Simulation summary

| crystal | space group | functional | mean atomic volume [Å3/atom] |
|---|---|---|---|
| In-Cu compound InCu | P63/mmc | LDA | 17.8 |